Computed values

CoNiF4 [P21/c, No. 14], -2.25% strain applied along the [010] axis / DFT-PBEsol / longest Ni–X distance (X = first-shell neighbor): 1.999 angstrom / mean transverse strain ε_trans: 0.919 %